Within DFT (PBEsol), the (100) surface of GaAl2P2Sb in I-4m2 (4.0 Å film) is found to have an E_surf of 0.63 J/m².